formula & symmetry & functional & result \\
\hline
YNbF6 & P2_1/m & r²SCAN+rVV10 & net magnetization 0.00 Bohr magnetons per atom \\
AgCuCdGeSe4(110) surface & I-4 & r²SCAN+rVV10 & γ_surf 0.64 J/m² \\
Mn2IrO6 & Pnnm & r²SCAN+U & volume 10.0 A^3/atom \\
BaHgSnTe4 & Ama2 & r²SCAN+rVV10 & volume 38.2 A^3/atom \\
Hf4NiB & P4/mcc & r2SCAN meta-GGA & volume 16.8 A^3/atom \\
CoNiB(121) surface & Ima2 & r2SCAN meta-GGA & γ_surf 2.46 J/m² \\
SrTi3Au5 & Pmma & r2SCAN meta-GGA & ΔEf -0.53 eV per atom \\
Mg4MnBi2Te2 & P3m1 & r²SCAN+rVV10, by a search for non-collinear orders & net magnetisation with non-collinear spins allowed 0.00 μB per formula unit \\